Simulation summary

Formula & Space group & System & Method & Remark & Result \\
\hline
4H-carborundum & - & Mg dopant on a Si site neighboring a missing Si atom, 4H polytype, charge +1, spin 3/2, on the quasi-cubic site of Si and the quasi-cubic site of Si, about C1 symmetry, nucleus: Si with 4 C at 1.86 to 1.88 Å, 1.86 Å from the atom with the most spin & DD-PBE0 on HSE06 geometries & a state with opposed spins is lower; the ground state is unsure & N↑ − N↓ in the atom's Voronoi cell 0.016 electrons \\
gaseous GaCl2(hfac) & - & hfac: hexafluoroacetylacetonato & PBE0-D3(BJ) & - & central-atom-to-ligand Ga-Cl distance 2.112 Å; central-atom-to-ligand Ga-O distance 1.916 Å; intrinsic atomic orbital charge on the central Ga 0.98 e; QTAIM charge on the central Ga 1.80 e \\
otherwise H-saturated Si(001)(2×1) containing SB steps without rebonding & - & reaction Ge2H6(g) → Ge2H5* + H* (dissociative adsorption) at two neighbouring atoms of a step's edge (bare Si and bare Si), 4.73 nm² surface cell & r2SCAN+rVV10 & - & zero-point correction to E$_a$ from the adsorbed state -0.04 eV; change in the transition-state energy on including ZPE, versus separated reactants -0.04 eV; zero-point energy correction to the adsorption energy before reaction 0.01 eV; difference in zero-point energy between the product and the separated reactants (product minus reactants) 0.04 eV \\
an adlayer of CN on Ru/Si-terminated CsCl-type RuSi(110) & - & 0.97 nm² cell & rev-vdW-DF2 & the surface itself rearranges; at best metastable in rev-vdW-DF2 & work function at an adsorbate density of 12.3 nm⁻² 9.24 eV; average net Bader charge on each adsorbate at 12.3 nm^-2 -0.69 e \\
amorphous HfO$_2$ with 6.7 OH/nm² & - & reaction O-H* + Hf(NMe2)4 → O-Hf(NMe2)3* + HNMe2 (Hf(NMe2)4 = tetrakis(dimethylamido)hafnium) at a full inhibitor layer of ethanol (bound by EtOH + OH* → C2H5O* + H2O; 5.9 per nm²), less one molecule per cell,, surface cell area 1.19 nm², p = 10 Pa & transition-state theory on HSE06-D3(BJ)//r2SCAN+rVV10 & not checked against measurements; an unconfirmed saddle; one patch of a glass that a learned potential made; the separated products may be too high; with estimated vibrations & log10 of the net rate per site in s⁻¹ at 150 °C, ignoring competing reactions -7.9; log10 of the net rate per site in s⁻¹ at 250 °C, ignoring competing reactions -7.4; log10 of the net rate per site in s⁻¹ at 350 °C, ignoring competing reactions -7.1 \\
gas-phase dissociation Ga(acac)⁺ → Ga⁺ + acac & - & acac: acetylacetonato & ωB97M-V//ωB97X-D3(BJ) & not checked against measurements & 0 K dissociation energy 2.21 eV \\
a shorted capacitor of tetragonal (P4mm) BaTiO3 (001) between SrO-ended SrRuO3(001) electrodes & - & 17 cation planes thick, ending in TiO2, at -2% biaxial strain, cubic perovskite SrRuO3 strained to fit the film, abrupt single-domain model & HSE06 band edges on the r2SCAN+rVV10 line-up & this method missed its lab check; sensitive to spin; a band edge is near the Fermi level in r2SCAN+rVV10, so carriers may spill into the film & Φ$_n$ (P pointing away from the interface) 1.78 eV; electron barrier height for polarization directed toward the interface 0.54 eV; Schottky barrier for holes Φ$_{Bp}$ (P away from the contact) 1.60 eV; hole barrier Φ$_h$ at the interface with positive bound polarization charge 2.84 eV \\
amorphous SiO2 with 4.1 OH per nm² & - & reaction [C4H9O3P]H* + Ru(EtCp)(dmpd) → [C4H9O3P]Ru(EtCp)* + Hdmpd (Ru(EtCp)(dmpd) = (2,4-dimethylpentadienyl)(ethylcyclopentadienyl)ruthenium) at a full inhibitor layer of butylphosphonic acid (bound by BuPO3H2 + OH* → PC4H10O3* + H2O; 3.4 per nm²), less one molecule per cell,, 1.45 nm² cell, gas at 10 Pa & transition-state theory on HSE06-D3(BJ)//r2SCAN+rVV10 & not checked against measurements; one patch of a glass that a learned potential made; the slab has a lower form; with estimated vibrations & −k$_B$ d ln k$_{des}$/d(1/T) of the gaseous product at 250 °C 1.53 eV; log10 k$_{des}$ (k$_{des}$ in s⁻¹) for the gaseous product at 250 °C 4.9 \\
reaction Cu(P(CH3)3)(Cp)* → Cu(P(CH3)3)* + (Cp)* on Al-terminated θ-CuAl2(001) & - & - & rev-vdW-DF2 & this method missed its lab check; the saddle has no imaginary mode on a rigid slab & reaction barrier measured from the adsorbed reactant 0.04 eV; transition-state energy referenced to the vapour-phase reactant -1.73 eV \\
amorphous In-Zn mixed oxide with a molar In-to-Zn ratio of 1:1 & - & In atom (bonded to 5 O; 3.18 Å from the defect) at an O vacancy holding two H (charge +2; as one H on metal and a hydroxyl; the missing O was bonded to 2 In and 1 Zn; nearest metals Zn at 1.9 Å, In at 2.0 Å, In at 2.3 Å, In at 3.2 Å and In at 3.4 Å) & r2SCAN meta-GGA & not checked against measurements; a learned potential made the glass; without the cell's charged background, about 0.2 eV higher per unit of positive charge; with the core hole its sign may differ & ΔE$_B$(In 1s, initial state) with respect to the pristine-film In average 0.21 eV; initial-state indium 1s core-electron binding energy minus that of the same atom without the defect -0.08 eV \\
Sn-substituted HfO$_2$ with the tetragonal P42/nmc structure and an Sn cation fraction of 6.25% & - & no applied stress, one SQS realization with cell contents Hf$_{30}$Sn$_2$O$_{64}$ & GGA-PBEsol & not checked against measurements & one third of the trace of the optical dielectric tensor 5.13 \\
amorphous 1:1:2 indium-gallium-zinc oxide & - & Zn atom (bonded to 4 O; 3.02 Å from the defect) at interstitial H (charge -1; as a hydroxyl; nearest metals Zn at 2.5 Å, In at 2.6 Å, Zn at 2.6 Å, Zn at 2.9 Å and Zn at 3.0 Å) & r2SCAN meta-GGA & not checked against measurements; a learned potential made the glass; it may ionize in a larger cell; metals trap two of the electrons, and in HSE06 such forms are almost never as stable as charge +1; includes a lasting rearrangement of the glass; without the cell's charged background, about 0.2 eV higher per unit of positive charge; with the core hole its sign may differ & ΔE$_B$(Zn 1s, initial state) with respect to the pristine-film Zn average 0.09 eV; initial-state zinc 1s core-electron binding energy minus that of the same atom without the defect -0.01 eV \\
amorphous In-Zn mixed oxide with a molar In-to-Zn ratio of 5:1 & - & O atom (bonded to 1 In and 3 Zn; 3.56 Å from the defect) at an O vacancy (charge +2; the missing O was bonded to 1 In and 2 Zn; nearest metals In at 2.4 Å, Zn at 2.4 Å, Zn at 2.7 Å, In at 3.6 Å and In at 3.7 Å) & LAK on r2SCAN geometries & such values missed their lab check; a learned potential made the glass & electric quadrupole coupling constant C_Q of the O-17 nucleus -2.60 MHz \\
amorphous 2:1:3 indium-gallium-zinc oxide & - & H atom (neighbours Zn at 1.61 Å (which has 3 O), Zn at 1.74 Å (4 O), Zn at 1.88 Å (4 O); nearest O at 2.17 and 2.47 Å) at interstitial H (charge 0; as H on metal; nearest metals Zn at 1.6 Å, Zn at 1.7 Å, Zn at 1.9 Å, Zn at 3.2 Å and Zn at 3.2 Å) & HSE06 on r2SCAN geometries & a learned potential made the glass; the structure isn't a minimum in HSE06; this form is never the stable one in HSE06 & l = 0 component of the spin population in the atom's PAW augmentation sphere 0.146 electrons \\
free pair of neutral strontium and silver atoms & - & lowest state found, head-on (180° c.m. scattering), c.m. energies & scalar-relativistic MP2 & not checked against measurements & minimum approach distance at an energy of 1 eV 2.140 Å; minimum approach distance at an energy of 3 eV 1.970 Å; minimum approach distance at an energy of 10 eV 1.705 Å; minimum approach distance at an energy of 30 eV 1.442 Å; minimum approach distance at an energy of 100 eV 1.155 Å; minimum approach distance at an energy of 300 eV 0.918 Å \\
gas-phase reaction GaCl3(PMe3) → GaCl3 + PMe3 & - & - & a collision-limit estimate on ωB97M(2)//PBE0-D3(BJ) & not checked against measurements & log10 of an upper bound on the high-pressure rate constant in s⁻¹ at 200 °C 1.9; log10 of an upper bound on the high-pressure rate constant in s⁻¹ at 300 °C 4.8; log10 of an upper bound on the high-pressure rate constant in s⁻¹ at 400 °C 6.8 \\
amorphous Al$_2$O$_3$ with 7.2 OH/nm² & - & reaction O-H* + SiMe3(NMe2) → O-SiMe3* + HNMe2 (SiMe3(NMe2) = (dimethylamino)trimethylsilane), surface cell area 1.11 nm², p = 10 Pa & transition-state theory on optB88-vdW//r2SCAN+rVV10 & r2SCAN+rVV10 missed its lab check on sticking probabilities; a higher saddle may lie on the way; one patch of a glass that a learned potential made; the saddle may be that of another motion; the slab has a lower form & log10 of the net rate per site in s⁻¹ at 150 °C, ignoring competing reactions 1.3; log10 of the net rate per site in s⁻¹ at 250 °C, ignoring competing reactions 0.5; log10 of the net rate per site in s⁻¹ at 350 °C, ignoring competing reactions 0.0; log10 of the net rate per site in s⁻¹ at 450 °C, ignoring competing reactions -0.3 \\
Ge on Sn's site beside a vacancy of S in free-standing monolayer 1T-SnS2 & - & - & HSE06 hybrid DFT & such sites, shapes and spins missed their lab check & total magnetic moment (spin only) in charge state +2 0.0 μB; shortest Ge–S interatomic distance at charge +2 2.24 Å; atomic charge of Ge by Bader partitioning, total charge +2 1.47 e; total magnetic moment (spin only) in charge state +1 1 μB; shortest Ge–S interatomic distance at charge +1 2.31 Å; atomic charge of Ge by Bader partitioning, total charge +1 1.14 e \\
dititanium nitride & P4$_2$/mnm & bound O–vacancy pair, with the vacancy on the Ti site,, relative to the vacancy-free host, O adjacent to 5 Ti and 2 N, H$_2$O as O source and H$_2$ as by-product, pure Ti as reservoir for the removed Ti & r2SCAN+rVV10 on rescaled r2SCAN geometries & not checked against measurements & heat of solution without zero-point correction 1.59 eV; solution energy including r2SCAN zero-point energy 1.36 eV \\
Y(OH)⁺ + OH⁻ channel in the electron-impact ion-pair dissociation of gas-phase Y(OH)$_2$ & - & - & CCSD(T)//ωB97X-D3(BJ) & not checked against measurements & thermochemical threshold at 0 K 9.33 eV \\
IGZO & R3m & Pt dopant on a Zn site, μ$_i$ = μ$_i$(pure element) for every species & r2SCAN with HSE06 band edges & not checked against measurements & formation energy with the Fermi level at midgap 3.87 eV; most stable charge state with the Fermi level at midgap 1 e \\
bare Cu(111) & - & inhibitor layer of HCOOH (bound by HCOOH → CHO2* + ½ H2), 1.48 nm² cell & RPBE//r2SCAN+rVV10 & r2SCAN+rVV10 missed its lab check on layers' densities and losses & stepwise reaction energy per added molecule for a coverage increase from 4.7 to 5.4 molecules/nm² 0.32 eV; stepwise reaction energy per added molecule for a coverage increase from 5.4 to 6.1 molecules/nm² 0.88 eV; stepwise reaction energy per added molecule for a coverage increase from 6.1 to 6.7 molecules/nm² 1.22 eV; stepwise reaction energy per added molecule for a coverage increase from 6.7 to 7.4 molecules/nm² 1.48 eV \\
clean, distorted cubic TaN(100) surface & - & surface Ta atom (bonded to H and 5 N; 0.5 Å below the adsorbate-free surface's top heavy atom) beside reacted HF (split into F (on Ta) and H (on Ta)), adsorbate coverage of 0.65 per nm² & PBEsol ΔSCF on r2SCAN+rVV10 geometries & its lab check passed, but had no case like this; the thin slab distorts; the surface is metastable, as it has a lower form; the slab is probably too thin, so it may be 0.4 eV off; other products may be lower & Ta 4f7/2 binding energy shift relative to the substrate peak -0.36 eV \\
appearance of Br⁺ from gaseous RuBr$_2$(CO)$_4$ under electron impact (co-products: RuBr(CO)$_4$ + 2 e⁻) & - & - & ωB97M-V//ωB97X-D3(BJ) & not checked against measurements & thermochemical threshold at 0 K 14.37 eV \\